* a-InGaZnO₄, H atom (neighbours In at 1.81 Å (which has 4 O), In at 1.98 Å (3 O); nearest O at 2.94 and 3.11 Å) at an O vacancy holding one H (charge 0; as H on metal; the missing O was bonded to 2 In and 1 Zn; nearest metals In at 1.9 Å, In at 2.2 Å, Zn at 2.4 Å, Ga at 3.4 Å and Ga at 3.6 Å): HSE06 on r2SCAN geometries (remark: not checked against measurements; a learned potential made the glass; it may ionize in a larger cell; this form is never the stable one in HSE06) A_iso(¹H) 30.1 MHz, ¹H hyperfine coupling tensor principal component (smallest in magnitude) 21.0 MHz, ¹H A-tensor principal value (middle by absolute value) 21.8 MHz, ¹H A-tensor principal value (largest by absolute value) 47.4 MHz